| crystal | space group | method | lowest photon energy hν with α ≥ 10 μm⁻¹ [eV] | R at 589 nm [%] | real part of the complex refractive index at 589 nm | imaginary refractive index (589 nm) | real part of the complex refractive index at 193 nm | imaginary refractive index (193 nm) |
|---|---|---|---|---|---|---|---|---|
| CsIO3 | #31 | evGW0@r2SCAN | 5.166 | 10.16 | 1.936 | 0.000 | 2.189 | 0.776 |
| delafossite CuYO2 | #166 | r2SCAN | 3.128 | 15.75 | 2.316 | 0.000 | 2.160 | 0.901 |